amorphous Al2O3 with 7.2 OH per nm², Cl atom (bonded to Si; one of 2 alike) of intact adsorbed SiHCl3, coverage 0.90 per nm²; r2SCAN ΔSCF on r2SCAN+rVV10 geometries (remark: its lab check passed, but had no case like this; one small patch, and a learned potential made the glass; the surface is metastable, as it has a lower form; at best metastable, as a reacted form is lower; a bond of the surface opens); Cl 2p3/2 BE (vs. E_vac of the adsorbate-free surface, one-point calibration to experiment) 204.84 eV
amorphous SiO2 with 4.1 OH groups/nm², Cl atom (bonded to Si; accepting an H bond from O; one of 2 alike) of intact adsorbed SiCl2, areal coverage of 0.69 per square nanometer; PBEsol ΔSCF on r2SCAN+rVV10 geometries (remark: its lab check passed, but had no case like this; one small patch, and a learned potential made the glass; the surface is metastable, as it has a lower form; at best metastable, as a reacted form is lower); Cl 2p3/2 BE (vs. E_vac of the adsorbate-free surface, one-point calibration to experiment) 204.84 eV